Relaxed structures from a DFT study of TaF5 adsorbed on Al-terminated Al3Ta(110) precovered with 5.0 C2H5 per nm²

They can include metastable forms and reference structures, such as a clean host or a free molecule. Learned potentials proposed many of the starting structures, and made any amorphous part.

A slab (Al66C14F5H35Ta19), relaxed in rev-vdW-DF2 with the first 48 atoms held:
139
Lattice="10.8783 0 0 -2.7196 12.8247 0 0 0 27.5" pbc="T T F"
Al 1.36 2.138 6
Al 4.079 2.138 6
Al 6.799 2.138 6
Al 9.518 2.138 6
Al -1.36 6.412 6
Al 1.36 6.412 6
Al 4.079 6.412 6
Al 6.799 6.412 6
Al -1.36 10.687 6
Al 1.36 10.687 6
Al 4.079 10.687 6
Al 6.799 10.687 6
Al 0 0 7.36
Ta 2.72 0 7.36
Al 5.439 0 7.36
Ta 8.159 0 7.36
Ta 0 4.275 7.36
Al 2.72 4.275 7.36
Ta 5.439 4.275 7.36
Al 8.159 4.275 7.36
Al 0 8.55 7.36
Ta 2.72 8.55 7.36
Al 5.439 8.55 7.36
Ta 8.159 8.55 7.36
Al 1.36 2.138 8.72
Al 4.079 2.138 8.72
Al 6.799 2.138 8.72
Al 9.518 2.138 8.72
Al -1.36 6.412 8.72
Al 1.36 6.412 8.72
Al 4.079 6.412 8.72
Al 6.799 6.412 8.72
Al -1.36 10.687 8.72
Al 1.36 10.687 8.72
Al 4.079 10.687 8.72
Al 6.799 10.687 8.72
Ta 0 0 10.079
Al 2.72 0 10.079
Ta 5.439 0 10.079
Al 8.159 0 10.079
Al 0 4.275 10.079
Ta 2.72 4.275 10.079
Al 5.439 4.275 10.079
Ta 8.159 4.275 10.079
Ta 0 8.55 10.079
Al 2.72 8.55 10.079
Ta 5.439 8.55 10.079
Al 8.159 8.55 10.079
Al -1.358 10.694 11.336
Al 4.081 2.121 11.371
Al 6.8 2.131 11.388
Al 4.079 6.418 11.385
Al 6.8 6.425 11.369
Al 1.361 2.136 11.471
Al 9.501 2.154 11.459
Al -1.358 6.419 11.462
Al 1.371 6.393 11.467
Al 1.345 10.653 11.493
Al 4.078 10.682 11.469
Al 6.815 10.721 11.478
Ta 8.143 0.022 12.714
Ta -0.012 4.269 12.714
Ta 2.738 8.51 12.733
Ta 8.164 8.575 12.709
Ta -0.001 12.819 12.726
Ta 5.467 4.27 12.818
Al 2.68 4.285 12.931
Al -0.009 0.111 12.983
Al 8.196 4.281 12.965
Al 0.015 8.453 12.993
Al 5.449 8.654 13.041
Al 2.7 12.701 13.048
Al -1.344 10.695 13.915
Al 6.797 2.006 14.034
Al 3.974 2.119 14.008
Al 4.023 6.455 14.044
Al 6.835 6.501 14.001
Al 9.474 2.139 14.264
Al 1.358 6.378 14.297
Al 9.515 6.362 14.296
Al 1.337 10.58 14.318
Al 4.101 10.704 14.301
Al 6.852 10.757 14.276
Al 1.306 2.249 14.355
Ta 5.447 4.27 15.609
F 6.285 2.266 15.741
F 6.531 6.145 15.736
F 3.93 3.038 15.873
F 4.11 5.724 15.883
H -2.378 11.857 15.959
H 8.464 3.559 16.098
H 1.988 4.791 16.122
H 8.522 7.797 16.084
C 7.554 11.305 16.122
C 9.211 2.753 16.173
C 1.322 5.666 16.197
C 9.328 7.055 16.204
H 2.278 0.977 16.261
C 1.409 1.654 16.306
H 0.313 5.232 16.268
H -0.625 7.653 16.284
H -0.045 9.594 16.272
C 0.865 10.22 16.264
C 4.217 10.55 16.324
H 0.535 0.985 16.38
H 10.151 3.285 16.388
H 3.503 8.489 16.415
H 5.263 8.624 16.447
H 6.837 12.096 16.405
H 1.67 9.555 16.617
H 3.313 11.024 16.736
H 5.058 11.158 16.687
C 4.332 9.103 16.799
H -0.269 11.933 17.001
H 8.012 1.136 17.058
H 8.574 9.606 17.05
H 1.481 12.158 17.12
F 6.545 4.197 17.161
C 0.675 11.409 17.206
C 8.849 1.805 17.314
C 7.761 10.314 17.267
H 8.11 5.806 17.521
C 9.104 6.264 17.492
C 1.643 6.468 17.456
H 2.694 6.782 17.488
H 1.027 7.375 17.55
H 6.863 9.72 17.484
H 9.701 1.173 17.605
C 1.499 2.496 17.58
H 2.412 3.103 17.619
H -1.041 5.46 17.642
H 0.649 3.179 17.71
H 4.32 9.021 17.901
H 8.541 2.37 18.21
H 8.035 10.844 18.196
H 0.643 11.086 18.261
H 1.458 5.863 18.362
H 9.185 6.934 18.366
H 1.513 1.835 18.465

A slab (Al66C14F5H35Ta19), relaxed in rev-vdW-DF2 with the first 48 atoms held:
139
Lattice="10.8783 0 0 -2.7196 12.8247 0 0 0 27.5" pbc="T T F"
Al 1.36 2.138 6
Al 4.079 2.138 6
Al 6.799 2.138 6
Al 9.518 2.138 6
Al -1.36 6.412 6
Al 1.36 6.412 6
Al 4.079 6.412 6
Al 6.799 6.412 6
Al -1.36 10.687 6
Al 1.36 10.687 6
Al 4.079 10.687 6
Al 6.799 10.687 6
Al 0 0 7.36
Ta 2.72 0 7.36
Al 5.439 0 7.36
Ta 8.159 0 7.36
Ta 0 4.275 7.36
Al 2.72 4.275 7.36
Ta 5.439 4.275 7.36
Al 8.159 4.275 7.36
Al 0 8.55 7.36
Ta 2.72 8.55 7.36
Al 5.439 8.55 7.36
Ta 8.159 8.55 7.36
Al 1.36 2.138 8.72
Al 4.079 2.138 8.72
Al 6.799 2.138 8.72
Al 9.518 2.138 8.72
Al -1.36 6.412 8.72
Al 1.36 6.412 8.72
Al 4.079 6.412 8.72
Al 6.799 6.412 8.72
Al -1.36 10.687 8.72
Al 1.36 10.687 8.72
Al 4.079 10.687 8.72
Al 6.799 10.687 8.72
Ta 0 0 10.079
Al 2.72 0 10.079
Ta 5.439 0 10.079
Al 8.159 0 10.079
Al 0 4.275 10.079
Ta 2.72 4.275 10.079
Al 5.439 4.275 10.079
Ta 8.159 4.275 10.079
Ta 0 8.55 10.079
Al 2.72 8.55 10.079
Ta 5.439 8.55 10.079
Al 8.159 8.55 10.079
Al -1.351 6.415 11.341
Al 4.063 2.135 11.365
Al 6.78 2.136 11.395
Al 4.072 6.405 11.393
Al 4.096 10.681 11.388
Al 6.802 10.688 11.407
Al 1.361 2.135 11.479
Al 9.509 2.141 11.454
Al 1.357 6.434 11.505
Al 6.811 6.405 11.464
Al -1.352 10.688 11.473
Al 1.381 10.686 11.473
Ta 8.146 0.039 12.716
Ta -0.017 4.287 12.735
Ta 2.775 8.557 12.719
Ta 8.188 8.555 12.725
Ta 0.008 12.81 12.682
Ta 5.382 4.274 12.862
Al 8.151 4.255 12.936
Al 5.496 8.479 12.915
Al -0.007 0.028 13.031
Al 2.654 4.278 13.043
Al 2.738 12.77 12.981
Al 0.044 8.666 13.057
Al -1.307 6.415 13.901
Al 3.971 1.944 13.972
Al 4.146 10.628 14.04
Al 6.784 2.148 14.088
Al 4.047 6.531 14.061
Al 6.762 10.638 14.09
Al 1.314 2.159 14.334
Al 9.486 2.173 14.259
Al 6.895 6.407 14.264
Al 1.415 10.74 14.324
Al -1.381 10.751 14.343
Al 1.353 6.481 14.356
Ta 4.828 4.124 15.661
F 4.122 2.196 15.801
F 6.442 2.667 15.79
F 4.439 6.226 15.813
C 5.435 10.731 15.837
F 2.967 4.313 15.995
H 7.655 7.85 16.041
H 4.578 11.435 15.97
H 6.232 11.453 16.125
H 2.152 0.763 16.207
C 9.226 2.551 16.233
C 7.326 6.81 16.203
H 0.423 0.917 16.299
C 1.349 1.513 16.255
H 8.494 3.367 16.269
H 9.281 5.775 16.305
C 0.965 6.624 16.338
C 1.875 10.821 16.308
H 0.063 7.261 16.372
C -1.549 10.924 16.373
H 2.886 12.776 16.431
H 4.743 8.747 16.474
H 2.741 10.157 16.464
H 10.175 3.002 16.556
H 8.399 11.484 16.585
H -0.745 11.628 16.635
H 0.631 5.62 16.653
H 6.415 6.85 16.811
C 5.346 9.587 16.847
H 1.049 10.3 16.821
H 7.866 0.948 16.858
C 8.413 6.037 16.941
H 2.501 8.076 16.931
H -0.608 9.053 17.039
C 2.122 12.181 16.962
H 1.212 12.798 16.978
H 6.341 9.191 17.078
C 8.803 1.427 17.178
F 5.792 4.561 17.228
H 8.515 9.057 17.183
H 9.568 0.637 17.255
H 8.03 5.088 17.336
C 2 7.177 17.319
C -1.473 9.691 17.273
C 1.5 2.346 17.532
H 1.008 3.329 17.483
H 2.779 6.437 17.543
H 2.557 2.537 17.758
H 8.82 6.614 17.789
H 4.895 9.928 17.793
H 2.461 12.077 18.008
H 8.635 1.807 18.201
H 1.526 7.458 18.275
H -1.386 9.977 18.336
H 1.073 1.812 18.398

A slab (Al66C14F5H35Ta19), relaxed in rev-vdW-DF2 with the first 48 atoms held:
139
Lattice="10.8783 0 0 -2.7196 12.8247 0 0 0 27.5" pbc="T T F"
Al 1.36 2.138 6
Al 4.079 2.138 6
Al 6.799 2.138 6
Al 9.518 2.138 6
Al -1.36 6.412 6
Al 1.36 6.412 6
Al 4.079 6.412 6
Al 6.799 6.412 6
Al -1.36 10.687 6
Al 1.36 10.687 6
Al 4.079 10.687 6
Al 6.799 10.687 6
Al 0 0 7.36
Ta 2.72 0 7.36
Al 5.439 0 7.36
Ta 8.159 0 7.36
Ta 0 4.275 7.36
Al 2.72 4.275 7.36
Ta 5.439 4.275 7.36
Al 8.159 4.275 7.36
Al 0 8.55 7.36
Ta 2.72 8.55 7.36
Al 5.439 8.55 7.36
Ta 8.159 8.55 7.36
Al 1.36 2.138 8.72
Al 4.079 2.138 8.72
Al 6.799 2.138 8.72
Al 9.518 2.138 8.72
Al -1.36 6.412 8.72
Al 1.36 6.412 8.72
Al 4.079 6.412 8.72
Al 6.799 6.412 8.72
Al -1.36 10.687 8.72
Al 1.36 10.687 8.72
Al 4.079 10.687 8.72
Al 6.799 10.687 8.72
Ta 0 0 10.079
Al 2.72 0 10.079
Ta 5.439 0 10.079
Al 8.159 0 10.079
Al 0 4.275 10.079
Ta 2.72 4.275 10.079
Al 5.439 4.275 10.079
Ta 8.159 4.275 10.079
Ta 0 8.55 10.079
Al 2.72 8.55 10.079
Ta 5.439 8.55 10.079
Al 8.159 8.55 10.079
Al 9.503 2.133 11.34
Al -1.359 6.411 11.364
Al 4.087 6.408 11.37
Al -1.34 10.683 11.378
Al 4.093 10.696 11.351
Al 1.328 2.121 11.475
Al 4.054 2.142 11.462
Al 6.793 2.15 11.479
Al 1.366 6.405 11.498
Al 6.799 6.418 11.492
Al 1.38 10.702 11.491
Al 6.809 10.681 11.479
Ta 8.159 -0.001 12.734
Ta -0.056 4.262 12.744
Ta 5.398 4.284 12.73
Ta 2.783 8.559 12.737
Ta 8.221 8.55 12.749
Ta -0.023 12.816 12.722
Al 5.424 0.082 13.035
Al 8.1 4.324 12.969
Al 5.511 8.538 13.017
Al 0.078 8.568 13.022
Al 8.141 12.771 12.958
Al 2.666 4.213 13.059
Al 9.475 2.13 13.922
Al 4.09 6.393 13.95
Al 4.113 10.705 13.927
Al -1.342 6.422 13.955
Al -1.324 10.701 13.979
Al 1.28 2.07 14.278
Al 4.035 2.106 14.288
Al 6.787 2.256 14.305
Al 1.406 10.71 14.314
Al 1.375 6.441 14.35
Al 6.8 6.412 14.358
Al 6.849 10.629 14.351
H 10.527 0.932 15.97
C 0.574 1.526 16.126
C 7.374 2.445 16.245
C 3.976 2.212 16.319
H 8.294 3.062 16.269
H 4.729 9.303 16.267
C 1.505 10.953 16.315
H 4.455 11.076 16.28
C 6.923 6.412 16.372
C 1.333 6.528 16.367
C 6.548 10.496 16.403
H 8.334 0.493 16.469
H 1.296 0.783 16.507
H 2.969 4.146 16.497
H 4.727 4.256 16.505
H 1.727 12.021 16.492
H 8.933 5.58 16.646
H 0.43 7.11 16.631
H 8.884 7.364 16.62
H 3.135 1.599 16.678
H 4.884 1.715 16.695
H 1.147 5.507 16.742
H 6.399 5.513 16.736
H 6.332 7.274 16.736
H 2.735 8.175 16.665
H 7.2 9.645 16.665
C 5.069 10.256 16.706
H 2.351 10.378 16.722
H -0.655 11.118 16.666
H 6.613 3.064 16.751
H -0.336 3.421 16.757
C 3.882 3.64 16.85
H 3.482 6.575 16.828
H 6.936 11.457 16.784
H -0.009 9.477 16.893
C 7.602 1.131 16.993
C 8.339 6.462 16.951
C 2.561 7.152 17.033
C 0.219 10.546 17.031
H 6.676 0.539 17.077
C 0.311 2.622 17.159
H 1.243 3.1 17.489
H 4.794 10.226 17.771
H 7.977 1.291 18.018
H 3.873 3.678 17.954
H -0.186 2.215 18.056
H 8.346 6.482 18.054
H 2.459 7.207 18.13
H 0.272 10.727 18.118
F 8.771 9.341 18.461
F -2.374 11.962 18.507
F 6.292 9.061 19.227
Ta 7.489 10.52 19.189
F 6.008 11.685 19.285
F 8.033 10.546 20.954

A slab (Al66C14H35Ta18), relaxed in rev-vdW-DF2 with the first 48 atoms held:
133
Lattice="10.8783 0 0 -2.7196 12.8247 0 0 0 27.5" pbc="T T F"
Al 1.36 2.138 6
Al 4.079 2.138 6
Al 6.799 2.138 6
Al 9.518 2.138 6
Al -1.36 6.412 6
Al 1.36 6.412 6
Al 4.079 6.412 6
Al 6.799 6.412 6
Al -1.36 10.687 6
Al 1.36 10.687 6
Al 4.079 10.687 6
Al 6.799 10.687 6
Al 0 0 7.36
Ta 2.72 0 7.36
Al 5.439 0 7.36
Ta 8.159 0 7.36
Ta 0 4.275 7.36
Al 2.72 4.275 7.36
Ta 5.439 4.275 7.36
Al 8.159 4.275 7.36
Al 0 8.55 7.36
Ta 2.72 8.55 7.36
Al 5.439 8.55 7.36
Ta 8.159 8.55 7.36
Al 1.36 2.138 8.72
Al 4.079 2.138 8.72
Al 6.799 2.138 8.72
Al 9.518 2.138 8.72
Al -1.36 6.412 8.72
Al 1.36 6.412 8.72
Al 4.079 6.412 8.72
Al 6.799 6.412 8.72
Al -1.36 10.687 8.72
Al 1.36 10.687 8.72
Al 4.079 10.687 8.72
Al 6.799 10.687 8.72
Ta 0 0 10.079
Al 2.72 0 10.079
Ta 5.439 0 10.079
Al 8.159 0 10.079
Al 0 4.275 10.079
Ta 2.72 4.275 10.079
Al 5.439 4.275 10.079
Ta 8.159 4.275 10.079
Ta 0 8.55 10.079
Al 2.72 8.55 10.079
Ta 5.439 8.55 10.079
Al 8.159 8.55 10.079
Al -1.359 10.691 11.336
Al 4.078 2.125 11.379
Al 6.795 2.134 11.377
Al 4.08 6.417 11.379
Al 6.798 6.425 11.369
Al 1.36 2.144 11.473
Al 9.503 2.159 11.473
Al -1.358 6.404 11.47
Al 1.376 6.387 11.487
Al 1.344 10.652 11.488
Al 4.079 10.688 11.461
Al 6.817 10.724 11.473
Ta 8.136 0.033 12.73
Ta -0.004 4.267 12.729
Ta 2.744 8.521 12.727
Ta 8.164 8.562 12.728
Ta -0.003 12.812 12.728
Ta 5.436 4.277 12.773
Al -0.017 0.132 13.004
Al 2.695 4.267 12.994
Al 8.172 4.285 12.962
Al 0.019 8.421 13.032
Al 5.454 8.686 13.027
Al 2.703 12.685 13.047
Al -1.345 10.691 13.911
Al 4.082 2.08 13.985
Al 6.763 2.083 13.974
Al 4.098 6.47 13.975
Al 6.782 6.47 13.973
Al 1.376 2.187 14.331
Al 9.468 2.212 14.316
Al 9.486 6.348 14.308
Al 1.344 10.572 14.299
Al 4.101 10.707 14.291
Al 6.849 10.782 14.267
Al 1.405 6.368 14.352
H -2.318 11.78 15.964
H 8.101 3.353 16.14
C 7.643 11.173 16.118
C 8.961 2.66 16.239
H -0.067 9.571 16.229
C 0.832 10.217 16.236
H 2.605 5.211 16.276
C 1.64 5.754 16.282
C 9.166 6.367 16.317
C 4.232 10.567 16.316
C 1.549 2.061 16.353
H 0.876 4.964 16.373
H 7.103 7.121 16.412
H 3.613 8.479 16.385
H 5.359 8.694 16.405
H 3.667 1.479 16.482
H 1.13 1.079 16.637
H 9.775 3.284 16.646
H 7.235 5.344 16.554
H 8.532 9.222 16.565
H 1.631 9.58 16.648
H 6.942 11.888 16.578
H 3.373 3.22 16.73
H -1.246 7.302 16.672
H 3.311 10.998 16.739
H 5.052 11.205 16.673
H -0.201 12.087 16.711
H 7.86 0.843 16.784
H 0.892 2.819 16.806
H -1.129 5.543 16.757
C 7.724 6.297 16.82
C 4.414 9.124 16.778
C 2.963 2.214 16.919
C 7.951 10.014 17.066
C 0.593 11.441 17.119
C 8.607 1.536 17.21
H 1.495 12.068 17.202
H 7.033 9.548 17.447
H 9.494 0.939 17.472
C 1.591 6.68 17.498
H 0.702 7.327 17.504
H 2.468 7.337 17.548
H 7.655 6.393 17.918
H 4.418 9.025 17.878
H 8.537 10.348 17.94
H 2.999 2.051 18.011
H 0.297 11.161 18.145
H 8.189 1.926 18.154
H 1.573 6.098 18.436
